{"formula": "Ta4W3Mo", "sg": "Pmmm", "case": "neutral Ta vacancy (next to 8 W), 32-atom cell", "xc": "r2SCAN+SOC", "remark": "doubtful: the average over energy may be far from the value at the Fermi level itself, and can even change the other way", "density of electronic states g(E) within roughly 0.4 eV on either side of the Fermi level [states/eV per atom]": 0.795}
{"formula": "YRe4Si2", "sg": "P42/mnm", "case": "Ga_Si, 1 in 8", "xc": "BEEF-vdW", "density of electronic states g(E) within roughly 0.4 eV on either side of the Fermi level [states/eV per atom]": 0.477}
{"formula": "Ni7Au2", "sg": "P-31m", "case": "Cu_Ni (next to 6 Au and 6 Ni), 1 in 21", "xc": "r2SCAN", "density of electronic states g(E) within roughly 0.4 eV on either side of the Fermi level [states/eV per atom]": 1.073, "electron spin polarization in an energy window around EF [%]": -69.34, "total spin magnetic moment of the cell [Bohr magnetons]": 14.84, "largest atomic spin magnetic moment [Bohr magnetons]": 0.838}
{"formula": "Sc3URe8", "sg": "P3m1", "xc": "PBEsol", "density of electronic states g(E) within roughly 0.4 eV on either side of the Fermi level [states/eV per atom]": 1.124, "electron spin polarization in an energy window around EF [%]": 10.57, "largest atomic spin magnetic moment [Bohr magnetons]": 0.826}
{"formula": "CaLaCo4P4", "sg": "P4/mmm", "case": "neutral B interstitial, 40-atom cell", "xc": "HISS", "density of electronic states g(E) within roughly 0.4 eV on either side of the Fermi level [states/eV per atom]": 0.246, "electron spin polarization in an energy window around EF [%]": 4.57, "total spin magnetic moment of the cell [Bohr magnetons]": 20.32, "largest atomic spin magnetic moment [Bohr magnetons]": 1.446}
{"formula": "LaPdGa", "sg": "P31m", "case": "In substituting for Ga, 1 in 9", "xc": "SG4", "density of electronic states g(E) within roughly 0.4 eV on either side of the Fermi level [states/eV per atom]": 0.636}
{"formula": "CoPd5As", "sg": "P4/mmm", "case": "Vac_Pd^{0} (12-fold site), 28-atom cell", "xc": "PBEsol", "density of electronic states g(E) within roughly 0.4 eV on either side of the Fermi level [states/eV per atom]": 0.840, "electron spin polarization in an energy window around EF [%]": -1.63, "total spin magnetic moment of the cell [Bohr magnetons]": 0.121, "largest atomic spin magnetic moment [Bohr magnetons]": 2.241}
{"formula": "Sn3Te2S2", "sg": "P-1", "case": "Se substituting for Te, 1 in 10", "xc": "HSE12s", "density of electronic states g(E) within roughly 0.4 eV on either side of the Fermi level [states/eV per atom]": 0.308}
{"formula": "NiAs-type IrSn", "xc": "r2SCAN", "density of electronic states g(E) within roughly 0.4 eV on either side of the Fermi level [states/eV per atom]": 0.399}
{"formula": "TaNbC", "sg": "P3m1", "xc": "r2SCAN+SOC", "density of electronic states g(E) within roughly 0.4 eV on either side of the Fermi level [states/eV per atom]": 0.289}
{"formula": "Ti5Ge3O", "sg": "P63/mcm", "case": "neutral Ge vacancy, 36-atom cell", "xc": "LDA", "remark": "doubtful: the average over energy may be far from the value at the Fermi level itself, and can even change the other way", "density of electronic states g(E) within roughly 0.4 eV on either side of the Fermi level [states/eV per atom]": 0.676}
{"formula": "HfCo2B2", "sg": "I4/mmm", "xc": "rev-vdW-DF2", "density of electronic states g(E) within roughly 0.4 eV on either side of the Fermi level [states/eV per atom]": 0.458}
{"formula": "ThRh2B2C", "sg": "I4/mmm", "case": "Ga_B, 1 in 10", "xc": "r2SCAN+rVV10", "density of electronic states g(E) within roughly 0.4 eV on either side of the Fermi level [states/eV per atom]": 0.218}
{"formula": "Ba2GaAl4Si3", "sg": "P-4m2", "xc": "r2SCAN", "remark": "doubtful", "density of electronic states g(E) within roughly 0.4 eV on either side of the Fermi level [states/eV per atom]": 0.305}
{"formula": "Nb2PtPd9", "sg": "P4/mmm", "case": "In substituting for Pd (site 3 of 4), 1 in 18", "xc": "MS2", "density of electronic states g(E) within roughly 0.4 eV on either side of the Fermi level [states/eV per atom]": 0.734}
{"formula": "Fe7Pt3Ni2", "sg": "P2/m", "case": "O_i^{0}, 24-atom cell", "xc": "PBEsol", "density of electronic states g(E) within roughly 0.4 eV on either side of the Fermi level [states/eV per atom]": 0.912, "electron spin polarization in an energy window around EF [%]": -21.75, "total spin magnetic moment of the cell [Bohr magnetons]": 42.55, "largest atomic spin magnetic moment [Bohr magnetons]": 2.712}
{"formula": "Sc2V2Ge2N", "sg": "I4/mmm", "case": "Ga_Ge, 1 in 10", "xc": "r2SCAN+D3(BJ)-ATM", "remark": "doubtful: the cells may differ in a second way, such as a distortion that only some of them made, so their differences needn't come from the stated change", "density of electronic states g(E) within roughly 0.4 eV on either side of the Fermi level [states/eV per atom]": 0.730}
{"formula": "Ba2TaRuO6", "sg": "Fm-3m", "case": "Sb_Ta, 1 in 4", "xc": "PBEsol", "density of electronic states g(E) within roughly 0.4 eV on either side of the Fermi level [states/eV per atom]": 0.389, "electron spin polarization in an energy window around EF [%]": -41.98, "total spin magnetic moment of the cell [Bohr magnetons]": 4.161, "largest atomic spin magnetic moment [Bohr magnetons]": 0.681}
{"formula": "Co3Sn7", "sg": "Im-3m", "case": "Ga substituting for Sn (7-fold site), 1 in 28", "xc": "LDA", "density of electronic states g(E) within roughly 0.4 eV on either side of the Fermi level [states/eV per atom]": 0.464}
{"formula": "MoIrSi", "sg": "Pnma", "case": "Mo_Ir^{0}, 24-atom cell", "xc": "LDA", "density of electronic states g(E) within roughly 0.4 eV on either side of the Fermi level [states/eV per atom]": 0.674}
{"formula": "La2Rh4AgSn3", "sg": "C222", "case": "Pb_Sn (8-fold site), 1 in 9", "xc": "HSE06", "density of electronic states g(E) within roughly 0.4 eV on either side of the Fermi level [states/eV per atom]": 0.433}
{"formula": "Ta5Nb2MoC8", "sg": "C2/m", "case": "neutral B interstitial, 32-atom cell", "xc": "PBEsol", "density of electronic states g(E) within roughly 0.4 eV on either side of the Fermi level [states/eV per atom]": 0.298}
{"formula": "MnAl12", "sg": "Im-3", "xc": "PBEsol", "density of electronic states g(E) within roughly 0.4 eV on either side of the Fermi level [states/eV per atom]": 0.305}
{"formula": "YFeSi", "sg": "P4/nmm", "case": "Zr substituting for Y, 1 in 8", "xc": "r2SCAN", "density of electronic states g(E) within roughly 0.4 eV on either side of the Fermi level [states/eV per atom]": 0.764}
{"formula": "LaInO", "sg": "P4/nmm", "case": "neutral H interstitial, 24-atom cell", "xc": "AM05", "density of electronic states g(E) within roughly 0.4 eV on either side of the Fermi level [states/eV per atom]": 0.391}
{"formula": "WV2O6", "sg": "P42/mnm", "case": "In_W, 1 in 4", "xc": "PBEsol", "density of electronic states g(E) within roughly 0.4 eV on either side of the Fermi level [states/eV per atom]": 0.504, "electron spin polarization in an energy window around EF [%]": 63.56, "total spin magnetic moment of the cell [Bohr magnetons]": 12.85, "largest atomic spin magnetic moment [Bohr magnetons]": 1.285}
{"formula": "Au2Cu3InSn6", "sg": "Cm", "case": "Au_Cu^{0} (next to 1 Cu, 1 In and 6 Sn), 36-atom cell", "xc": "HSEsol", "density of electronic states g(E) within roughly 0.4 eV on either side of the Fermi level [states/eV per atom]": 0.295}
{"formula": "Cu2CdSiSe4", "sg": "Aem2", "xc": "LDA", "density of electronic states g(E) within roughly 0.4 eV on either side of the Fermi level [states/eV per atom]": 0.264}
{"formula": "Y2Rh2In", "sg": "C2/m", "case": "La substituting for Y, 1 in 12", "xc": "PBEsol", "remark": "doubtful: it relaxed to a cell whose proportions differ from the given one's by over 8%", "density of electronic states g(E) within roughly 0.4 eV on either side of the Fermi level [states/eV per atom]": 0.653}
{"formula": "CaAg11Zn", "sg": "P-1", "case": "Zn_Ag^{0} (next to 12 Ag, 1 Ca and 1 Zn), 26-atom cell", "xc": "r2SCAN+D4", "density of electronic states g(E) within roughly 0.4 eV on either side of the Fermi level [states/eV per atom]": 0.308}
{"formula": "Ta4Pd", "sg": "P-1", "xc": "r2SCAN", "density of electronic states g(E) within roughly 0.4 eV on either side of the Fermi level [states/eV per atom]": 0.813, "arithmetic mean of the Voigt and Reuss shear moduli [GPa]": 65.73, "Young's modulus E in the Hill approximation [GPa]": 178.3, "ν (Hill average)": 0.357, "longitudinal wave velocity of the polycrystalline aggregate [km/s]": 4.317, "isotropic aggregate VS [km/s]": 2.038}
{"formula": "Ba2Mg6Sn3", "sg": "P31m", "case": "Cd_Mg (7-fold site), 1 in 18", "xc": "AM05", "density of electronic states g(E) within roughly 0.4 eV on either side of the Fermi level [states/eV per atom]": 0.375}